First-principles data

Crystal & Space group & System & Functional & Remark & Result & expt. \\
\hline
hexagonal intermetallic Zr3Co2PdAl3 & P-62m & - & r²SCAN+rVV10 & - & density of states within about 0.2 eV of the Fermi level 0.505 states/eV per atom & - \\
tetragonal CeCoGe3 (cerium cobalt germanide) & I4mm & (100) face, 4.3 Å film & HSE06 hybrid DFT & - & calculated band gap 0.00 eV & bulk CeCoGe3 (BaNiSn3 type, I4mm): band gap 0 eV (a metal, no gap) \\
trigonal LiBaBiI6 (lithium barium bismuth iodide) & P312 & - & SevenNet-l3i5 (machine-learned potential) & - & formation energy -1.18 eV/atom & - \\
trigonal intermetallic Mg2Pd4In3 & P-3m1 & (11-20) face, 4.5 Å film & HSE06 hybrid DFT & doubtful & density of states within about 0.2 eV of the Fermi level 0.398 states/eV per atom & - \\